formula; symmetry; system; theory; remark; result
K₄Ca(CN₂)₃; Im3̄m; -; r²SCAN+U ΔSCF, scaled to measurement; -; estimated lowest Eu²⁺ 4f→5d absorption energy 2.83 eV
MgAlH₅; C2/c; -; HSE; -; calculated smallest direct band-gap energy E_g,dir 4.12 eV
BaPt₃; I4₁/amd; -; r²SCAN; -; net magnetization 0.0 μB/atom
Mg-MOF-74 with Cd substituted at 3 of the six metal sites and F on the linker rings; -; -; our DFT code (rVV10); -; "E_b(PH₃) 83.9 kJ/mol; E_b(CO₂) 52.4 kJ/mol; LCD 11.8 Å; pore limiting diameter 10 Å"
3-fold V_O beside the dopant in Sc-doped polar HfO₂ with Δμ(O) = −3 eV; -; -; HSE; Fermi level 2 eV below the conduction edge; formation energy of the defect 2.59 eV
GaOCl; Pca21; -; r²SCAN+rVV10; -; "DOS effective mass of electrons m_de 0.46 m_e; electron effective mass in the lightest direction 0.37 m_e; electron effective mass in the heaviest direction 0.62 m_e; interband spacing to the next-higher band at the electron band edge 3.11 eV; hole DOS mass 3.80 m_e; effective hole mass m_h* along the direction of smallest mass 1.92 m_e"
RuAl containing 2.8% rhenium in place of ruthenium; -; -; GGA-PBE; -; "APB energy on the glide plane 646 mJ/m²; antiphase boundary energy γ_APB in the cross-slip plane 886 mJ/m²; lattice parameter change on solute addition 0.119 %; energy change upon site exchange -0.16 eV"
Li₂Ca₃Mg₂F₁₂; I4₁/acd; -; r²SCAN; -; "crystallographic density D_x 2.93 g/cm³; crystal binding energy relative to isolated atoms 5.06 eV/atom"
Tm₂BCN; I4mm; -; r²SCAN; -; "crystallographic density D_x 9.60 g/cm³; DOS at the Fermi level 0.198 per eV per atom"
ZnTe, doped with 10^16 cm⁻³ Cu, grown at 850 °C with anion share 1 and 10^−1 bar of hydrogen, annealed at 500 °C; -; -; VASP (PBEsol); -; "decimal logarithm of the hole number density per cubic centimetre 19.19; acceptor energy level 0.0622 eV; compensating charge density (log10 of the value in cm⁻³) 13.92; chemical potential excess over saturation -1.32 eV"
RhAl3; P63/mmc; -; r²SCAN; -; net magnetization 0.0 μB/atom
Co₂Rh₄AsP₂; I4mm; -; r²SCAN; -; atomic volume 14 A^3/atom
GaSb:Cd ([Cd] = 10^19 cm⁻³, growth temperature 400 °C, anion share 0.65); -; -; HSE (33% exact exchange) defect energies in mass action; -; "decimal logarithm of the hole number density per cubic centimetre 19.00; chemical potential excess over saturation -0.161 eV"
BiSnTe; P3m1; -; r²SCAN+rVV10; -; calculated smallest direct band-gap energy E_g,dir 0.38 eV
Th3P4-type Hf₃N₄(100); -; -; r²SCAN; may be polar; surface energy γ 2.1 J m⁻²
Pt/Rh(111) (ε = +2%, T = 150 °C); -; -; our DFT code (PBE); -; "d-band centroid -2.51 eV; lowest swap energy with the first subsurface layer 0.30 eV; metal–CO stretching wavenumber at the top site 483 1/cm; adsorbate desorption temperature 404 K; fractional coverage of CO 0.48 ML"
Pr₃Pd₆Ga₂; Im3̄m; -; a learned potential, on a structure that the potential relaxed and DFT didn't; -; "MLIP-relaxed volume (no DFT relaxation) 19.33 A^3/atom; MLIP formation energy (MLIP-relaxed structure, no DFT relaxation) -0.856 eV/atom; MLIP energy above competing phases (MLIP-relaxed structure, no DFT relaxation) 29 meV per atom"
CaAl2O4; P21/m; -; DD-r²SCANH; -; difference between the lowest direct and fundamental band gaps (E_dir − E_g) in DD-r2SCANH 0.02 eV
LaCuSn; P6₃/mmc; -; r²SCAN; -; heat of formation -0.7 eV/atom
Pb₂HgO₂I₂(001); C2/m; -; band alignment in G0W0 (on r²SCAN's bands); -; "ionisation potential of the most stable crystal face from one-shot GW 6.82 eV; E_vac − E_CBM (G_0W_0) 3.83 eV"
LaAlF6; R-3; (11-20) surface; r²SCAN+rVV10; -; IP 9.5 eV
Ca₂YO₂(PO₄); Cmc2₁; -; G0W0 from r²SCAN; -; "smallest direct energy gap from single-shot GW with r²SCAN orbitals and eigenvalues 6.51 eV; offset of the smallest direct gap above the band gap in G0W0 starting from r2SCAN 0.04 eV"
CdZnP₂O₇; C2; -; r²SCAN; -; "stabilisation energy of the self-trapped hole relative to the delocalised hole 0.64 eV; energy of the self-trapped hole level above the valence band maximum 2.05 eV"
CsIrSn; P4/nmm; -; GGA-PBE; -; atomic volume 42 A^3/atom